[r²SCAN+rVV10] InGaAl2O6 in C2/c: ρ_calc = 4.84 g cm⁻³, energy relative to competing phases = 121 meV per atom, E_coh per atom = 5.61 eV/atom
[r2SCAN] tetragonal YbCu4Ga8 in I4/mmm, #139: ρ_calc = 8.30 g cm⁻³, energy relative to competing phases = 40 meV per atom, E_coh per atom = 3.31 eV/atom, N(EF) = 0.28 per eV per atom
[r²SCAN+U] tetragonal Cu2HgO4 in I41/a, #88: compression modulus = 142 GPa
[r2SCAN] Cu3GeS4 in I-42m, neutral Cu vacancy: change in net magnetic moment per vacancy = 0.00 Bohr magnetons